We ran r2SCAN+rVV10 on a (210) slab of B2 RhIn and found that its work function is 4.45 eV. We ran DFT (r2SCAN) on a (101̄0) slab of Ni₉RuCu₂ [P3̄m1, #164] and found that its work function is 4.63 eV. We ran DFT (r2SCAN) on a (201̄) slab of Y₅Ag₂ [C2/c, #15] and found that its work function is 3.26 eV. When a (112̄4) slab of BaCuSi [P6₃/mmc, #194] is calculated with r2SCAN+rVV10, the work function is 2.93 eV. When the (001) surface of V2Re [P42/mnm] is calculated with DFT (r2SCAN), the work function is 4.21 eV. When a (110) slab of L21 Ni₂MnGa is calculated with DFT (r2SCAN), the work function is 4.67 eV. When a (151) slab of Pd₆Hg₂Sb [Cmmm, #65] is calculated with DFT (r2SCAN), the work function is 4.80 eV. We ran DFT (r2SCAN) on a (110) slab of ordered W₀.₅Mo₀.₅B [I4₁md, #109] and found that its work function is 4.74 eV. When the (310) surface of Ho2InGe2 [P4/mbm] is calculated with DFT (r2SCAN), the work function is 3.61 eV. When the (201) surface of Ta2Nb3C4 [C2/m] is calculated with DFT (r2SCAN), the work function is 3.62 eV. When a (011̄2) slab of Cu₆Ge [R3̄m, #166] is calculated with DFT (r2SCAN), the work function is 4.44 eV. When a (113) slab of HfAu₉ [C2/m, #12] is calculated with DFT (r2SCAN), the work function is 4.99 eV.